We ran r²SCAN on Fe13 Ge3 [Pm3̄m, #221] and found that its volume is 12 Å³/atom.